[r2SCAN meta-GGA] PdZrAs₂ (P4/nmm): DOS at EF = 0.58 per eV per atom
[r2SCAN meta-GGA] GaZn₄Ag₃ (P4/mmm): DOS at EF = 0.31 per eV per atom
[r2SCAN meta-GGA] Ga₈Ag₃Ba₃ (Immm): DOS at EF = 0.40 per eV per atom
[r2SCAN meta-GGA] RhPtZn4Ge2 (P-6m2): DOS at EF = 0.19 per eV per atom
[r2SCAN meta-GGA] Sc₄BiN₃ (P6₃/mmc): DOS at EF = 0.32 per eV per atom
[r2SCAN meta-GGA] Cr₃Se₂S₂ (C2/m): DOS at EF = 0.28 per eV per atom
[r2SCAN meta-GGA] Pt₆Rh₂Mo (P4₂/mnm): DOS at EF = 1.01 per eV per atom
[r2SCAN+rVV10] BaIn3Bi4 (C2/m): DOS at EF = 0.41 per eV per atom
[r2SCAN meta-GGA] MoHf₄Ge₃ (I4/mcm): DOS at EF = 0.34 per eV per atom
[r2SCAN+U] Sn₂Cr₇Ga₂Zn₂Ba₂O₂₂ (P3̄m1): DOS at EF = 0.23 per eV per atom
[r2SCAN meta-GGA] ScMgZrCu (P4mm): DOS at EF = 0.95 per eV per atom
[r2SCAN meta-GGA] GaMg₂Y (P4/mmm): DOS at EF = 0.44 per eV per atom
[r2SCAN meta-GGA] AlCo₄Y₄ (C2/m): DOS at EF = 0.70 per eV per atom
[r2SCAN meta-GGA] Sc12Ni6Bi (Im-3): DOS at EF = 1.05 per eV per atom
[r2SCAN meta-GGA] ZnY₃ (Cmcm): DOS at EF = 0.82 per eV per atom
[r2SCAN meta-GGA] Y4ScIn2 (R-3m): DOS at EF = 0.80 per eV per atom
[r2SCAN meta-GGA] SnPtMg₃ (C2/m): DOS at EF = 0.32 per eV per atom
[r2SCAN meta-GGA] Zn₃AgCa₄ (Pmm2): DOS at EF = 0.69 per eV per atom
[r2SCAN meta-GGA] Mo₂Ti₄C₃S₃ (C2/c): DOS at EF = 0.32 per eV per atom
[r2SCAN+rVV10] Yb₂PbS₄ (Pnma): DOS at EF = 1.27 per eV per atom
[r2SCAN meta-GGA] RuCo₅ (Cm): DOS at EF = 0.65 per eV per atom
[r2SCAN meta-GGA] SnInTi₄N₂ (P6̄m2): DOS at EF = 0.58 per eV per atom
[r2SCAN+rVV10] Pr₆Cs₄C₂I₁₃ (I4₁/amd): DOS at EF = 0.090 per eV per atom
[r2SCAN meta-GGA] In₆AgSr (P4/mmm): DOS at EF = 0.26 per eV per atom
[r2SCAN meta-GGA] Mn₂WV₆ (C2/m): DOS at EF = 0.74 per eV per atom
[r2SCAN+rVV10] vanadium antimonide (Pmma): DOS at EF = 0.65 per eV per atom
[r2SCAN meta-GGA] Mg2In2Sn3 (Cmmm): DOS at EF = 0.43 per eV per atom
[r2SCAN meta-GGA] GaNb₅ (Cmmm): DOS at EF = 0.85 per eV per atom
[r2SCAN meta-GGA] RuCoSc (Imma): DOS at EF = 0.49 per eV per atom
[r2SCAN meta-GGA] Co₂WNbTa₂ (Fmm2): DOS at EF = 0.79 per eV per atom
[r2SCAN meta-GGA] PdNi₆Ti (P4/mmm): DOS at EF = 1.08 per eV per atom
[r2SCAN meta-GGA] GaZnSr₄ (P1̄): DOS at EF = 0.66 per eV per atom